Simulation summary

HSE06 on r²SCAN geometries gives an In atom (bonded to 6 O at 2.07 to 2.31 Å) in amorphous InGaZnO4 (cooled at 3 K/ps) (defect-free, quenched sample 2) (remark: such values missed their lab check, which had only other elements; a learned potential made the glass) a ¹¹⁵In quadrupolar coupling constant C_Q of -244 MHz.